Computed values

formula; symmetry; system; method; result
PbTiO3; P4mm; +1.2% biaxial strain in the (001) plane; PBEsol; "elastic strain energy 1.835 meV/atom; mean in-plane normal stress in the tension-positive convention 1.994 GPa"
MoO12W3; P4/mmm; (110)-plane biaxial strain: +2%; LDA; "elastic strain energy 14.22 meV/atom; mean in-plane normal stress in the tension-positive convention 8.455 GPa"
GeO6Si2; C2; +1.6% [001] uniaxial strain, lateral dimensions fixed; MACE-MPA-0 (machine-learned potential); "elastic strain energy 1.105 meV/atom; tension-positive uniaxial stress 1.612 GPa"
F2HfN2V; Pm; [100]–[010] shear strain: +2.25%; PET-OMat-S (machine-learned potential); "elastic strain energy 1.197 meV/atom; shear stress component 0.928 GPa"
AlGa2InSb4; Pmm2; (001)-plane biaxial strain: -0.8%; PET-OMAD-S (machine-learned potential); "elastic strain energy 0.805 meV/atom; mean in-plane normal stress in the tension-positive convention -0.533 GPa"
GaInN2; P3m1; +2.4% [1-100] uniaxial strain, lateral dimensions fixed; PET-MAD-S 1.6 (machine-learned potential); "elastic strain energy 5.934 meV/atom; tension-positive uniaxial stress 5.878 GPa"
C15 TaV2; Fd-3m; -1% uniaxial strain along [001]; MACE-MPA-0 (machine-learned potential); "elastic strain energy 1.304 meV/atom; tension-positive uniaxial stress -2.730 GPa"
Pb4SnS2Te3; C2/m; -0.5% biaxial strain in the (001) plane; PBEsol; "elastic strain energy 0.494 meV/atom; mean in-plane normal stress in the tension-positive convention -0.508 GPa"
Ge3Sn; P-3m1; (0001)-plane biaxial strain: +0.8%; PBEsol; "elastic strain energy 1.416 meV/atom; mean in-plane normal stress in the tension-positive convention 1.068 GPa"
Ga8S3Se5; P3m1; (0001)-plane biaxial strain: +0.5%; PBE+D3(BJ); "elastic strain energy 0.429 meV/atom; mean in-plane normal stress in the tension-positive convention 0.580 GPa"
GeSiO4; P21; +0.75% shear strain between [001] and [010]; PET-OMat-S (machine-learned potential); "elastic strain energy 0.162 meV/atom; shear stress component 0.427 GPa"
zinc-blende InSb; -; (001)-plane biaxial strain: +1.5%; PBEsol; "elastic strain energy 2.183 meV/atom; mean in-plane normal stress in the tension-positive convention 0.832 GPa"